Calculated properties

PBE predicts that HfZr3S8 (space group P-4m2) has an atomic volume of 20.8 A^3/atom.